Q: What does r2SCAN meta-GGA give for monoclinic Ba₂Rh₂Zn (C2/c)?
A: The minimum Rh–neighbor distance d_min is 2.583 Å.